r²SCAN+U+rVV10 run on C₁₂H₁₆I₃KMnO₁₅ (#1) finished: K 3p orbital occupancy per atom = 6.0, K 3p-band center vs. VBM (occupied states) = -12.48 eV, Mn 3d orbital occupancy per atom = 5.2, Mn 3d-band center vs. VBM (occupied states) = -2.28 eV, H 1s orbital occupancy per atom = 0.5, H 1s-band center vs. VBM (occupied states) = -6.94 eV
r²SCAN run on NiMnTe (#216) finished: Te 5p orbital occupancy per atom = 4.7, DOS-weighted average of E − E_F over occupied Te 5p states = -5.11 eV
r²SCAN run on CuZnO(AsO₄) (#58) finished: Cu 3d orbital occupancy per atom = 9.0, Cu 3d-band center vs. VBM (occupied states) = -2.62 eV, Zn 3d orbital occupancy per atom = 9.9, Zn 3d-band center vs. VBM (occupied states) = -4.28 eV, As 4s orbital occupancy per atom = 0.5, As 4s-band center vs. VBM (occupied states) = -9.13 eV
r²SCAN run on La₂Cu₃AuAl₄ (#115) finished: La 5d orbital occupancy per atom = 2.3, DOS-weighted average of E − E_F over occupied La 5d states = -2.08 eV, La 4f orbital occupancy per atom = 0.1, DOS-weighted average of E − E_F over occupied La 4f states = -1.70 eV, Cu 3d orbital occupancy per atom = 9.7, DOS-weighted average of E − E_F over occupied Cu 3d states = -3.28 eV
r²SCAN run on CsRb₂KV₂O₇ (#12) finished: Cs 5p orbital occupancy per atom = 5.9, Cs 5p-band center vs. VBM (occupied states) = -6.40 eV, Rb 4p orbital occupancy per atom = 6.0, Rb 4p-band center vs. VBM (occupied states) = -9.09 eV, K 3p orbital occupancy per atom = 6.0, K 3p-band center vs. VBM (occupied states) = -11.81 eV
r²SCAN run on Mg₆Pd₅Zn (#71) finished: Pd 4d orbital occupancy per atom = 9.7, DOS-weighted average of E − E_F over occupied Pd 4d states = -3.18 eV, Zn 3d orbital occupancy per atom = 10, DOS-weighted average of E − E_F over occupied Zn 3d states = -7.66 eV
r²SCAN+U run on Ni₂CoSbO₆ (#1) finished: Ni 3d orbital occupancy per atom = 8.2, Ni 3d-band center vs. VBM (occupied states) = -2.56 eV, Co 3d orbital occupancy per atom = 6.8, Co 3d-band center vs. VBM (occupied states) = -5.07 eV, Sb 5s orbital occupancy per atom = 0.7, Sb 5s-band center vs. VBM (occupied states) = -8.50 eV
r²SCAN run on MnNi₆Pt₅ (#65) finished: Mn 3d orbital occupancy per atom = 5.6, DOS-weighted average of E − E_F over occupied Mn 3d states = -2.66 eV, Ni 3d orbital occupancy per atom = 8.7, DOS-weighted average of E − E_F over occupied Ni 3d states = -2.06 eV, Pt 5d orbital occupancy per atom = 9.0, DOS-weighted average of E − E_F over occupied Pt 5d states = -3.65 eV
r²SCAN run on baddeleyite-type NbON (#14) finished: Nb 4d orbital occupancy per atom = 2.6, Nb 4d-band center vs. VBM (occupied states) = -3.95 eV, O 2p orbital occupancy per atom = 4.8, O 2p-band center vs. VBM (occupied states) = -3.34 eV, N 2p orbital occupancy per atom = 4.0, N 2p-band center vs. VBM (occupied states) = -2.59 eV
r²SCAN run on Sr8Cr3N8 (C2/m) finished: Cr 3d orbital occupancy per atom = 4.6, Cr 3d-band center vs. VBM (occupied states) = -3.43 eV, N 2p orbital occupancy per atom = 4.4, N 2p-band center vs. VBM (occupied states) = -3.84 eV
r²SCAN run on Ti₆AuSn (#200) finished: Sn 5p orbital occupancy per atom = 3.3, DOS-weighted average of E − E_F over occupied Sn 5p states = -3.19 eV
r²SCAN+rVV10 run on C9H7NO (P21/c) finished: C 2p orbital occupancy per atom = 2.8, C 2p-band center vs. VBM (occupied states) = -5.01 eV, H 1s orbital occupancy per atom = 0.7, H 1s-band center vs. VBM (occupied states) = -6.26 eV, O 2p orbital occupancy per atom = 4.6, O 2p-band center vs. VBM (occupied states) = -5.59 eV
r²SCAN run on alpha-NaVO₃ finished: V 3d orbital occupancy per atom = 2.9, V 3d-band center vs. VBM (occupied states) = -2.81 eV, O 2p orbital occupancy per atom = 4.8, O 2p-band center vs. VBM (occupied states) = -1.77 eV
r²SCAN+rVV10 run on C₁₂H₂₈Cl₂CuN₄O₂ (#2) finished: C 2p orbital occupancy per atom = 2.8, C 2p-band center vs. VBM (occupied states) = -5.95 eV, O 2p orbital occupancy per atom = 4.2, O 2p-band center vs. VBM (occupied states) = -4.38 eV, Cl 3p orbital occupancy per atom = 5.7, Cl 3p-band center vs. VBM (occupied states) = -2.10 eV
r²SCAN run on V₁₂PdSn₃ (#47) finished: Sn 5p orbital occupancy per atom = 3.3, DOS-weighted average of E − E_F over occupied Sn 5p states = -3.49 eV
r²SCAN run on SbP₂O₇ (#14) finished: Sb 5s orbital occupancy per atom = 1.3, Sb 5s-band center vs. VBM (occupied states) = -7.81 eV, Sb 5p orbital occupancy per atom = 1.2, Sb 5p-band center vs. VBM (occupied states) = -8.01 eV, P 3p orbital occupancy per atom = 1.0, P 3p-band center vs. VBM (occupied states) = -7.44 eV
r²SCAN+rVV10 run on Sr₂PdIn (#160) finished: Pd 4d orbital occupancy per atom = 9.5, DOS-weighted average of E − E_F over occupied Pd 4d states = -2.89 eV, In 5s orbital occupancy per atom = 1.5, DOS-weighted average of E − E_F over occupied In 5s states = -5.53 eV, In 5p orbital occupancy per atom = 2.7, DOS-weighted average of E − E_F over occupied In 5p states = -1.78 eV
r²SCAN run on Sc₄AsO₂ (#66) finished: Sc 3d orbital occupancy per atom = 1.7, DOS-weighted average of E − E_F over occupied Sc 3d states = -2.70 eV, As 4s orbital occupancy per atom = 1.6, DOS-weighted average of E − E_F over occupied As 4s states = -11.59 eV, As 4p orbital occupancy per atom = 4.1, DOS-weighted average of E − E_F over occupied As 4p states = -3.52 eV
r²SCAN run on AcAg2InF8 (P2/m) finished: Ac 6d orbital occupancy per atom = 0.8, Ac 6d-band center vs. VBM (occupied states) = -4.54 eV, Ac 5f orbital occupancy per atom = 0.4, Ac 5f-band center vs. VBM (occupied states) = -4.01 eV, F 2p orbital occupancy per atom = 5.5, F 2p-band center vs. VBM (occupied states) = -3.83 eV
r²SCAN run on bikitaite (LiAlSi₂O₆·H₂O) (#1) finished: Al 3p orbital occupancy per atom = 0.7, Al 3p-band center vs. VBM (occupied states) = -3.45 eV, H 1s orbital occupancy per atom = 0.3, H 1s-band center vs. VBM (occupied states) = -6.58 eV, Si 3p orbital occupancy per atom = 0.9, Si 3p-band center vs. VBM (occupied states) = -4.27 eV
r²SCAN run on Ce₂VWN₆ (#14) finished: W 5d orbital occupancy per atom = 3.4, DOS-weighted average of E − E_F over occupied W 5d states = -4.95 eV, N 2p orbital occupancy per atom = 3.9, DOS-weighted average of E − E_F over occupied N 2p states = -3.69 eV
r²SCAN+rVV10 run on K3TlNp2S6 (C2/m) finished: Np 5f orbital occupancy per atom = 3.9, Np 5f-band center vs. VBM (occupied states) = -1.16 eV, S 3p orbital occupancy per atom = 4.7, S 3p-band center vs. VBM (occupied states) = -2.27 eV
r²SCAN+U run on Mg3Mn5O4(BO3)4 (P1) finished: Mn 3d orbital occupancy per atom = 5.0, Mn 3d-band center vs. VBM (occupied states) = -3.96 eV, B 2p orbital occupancy per atom = 1.0, B 2p-band center vs. VBM (occupied states) = -6.17 eV, O 2p orbital occupancy per atom = 5.1, O 2p-band center vs. VBM (occupied states) = -4.48 eV
r²SCAN run on LaNi₂Si₃ (#139) finished: La 5d orbital occupancy per atom = 2.4, DOS-weighted average of E − E_F over occupied La 5d states = -2.89 eV, La 4f orbital occupancy per atom = 0.2, DOS-weighted average of E − E_F over occupied La 4f states = -2.02 eV, Ni 3d orbital occupancy per atom = 8.9, DOS-weighted average of E − E_F over occupied Ni 3d states = -2.26 eV